Computed values

At the DFT (PBEsol) level, the band of the rock of GeH3 bonded to Si (mixed with the motion of the slab's own bonds; 2 modes per cell) at the reacting site after the step GeH4(g) → GeH3* + H* (at two bonded surface atoms (bare Si and bare Si)) on Si(110) with adsorbed H covering the rest of the surface (1.3 nm² cell) (remark: the product may have lower forms) shows an intensity-weighted mean harmonic frequency of 463 cm^-1.
According to r2SCAN meta-GGA, a H interstitial defect neighboring a Si vacancy defect in 4H-silicon carbide (No. 186) (4H polytype, charge -3, Cs symmetry, local vibrational mode: the highest of 3 found about its light atoms, mainly a stretch of C-H) (remark: further local modes may be missing) has a harmonic frequency of 2933 cm^-1, an ω<sub>harm</sub> (defect H → D) of 2151 cm^-1 and a harmonic frequency with ¹³C replacing one ¹²C atom 1.10 Å from the defect's H of 2925 cm^-1.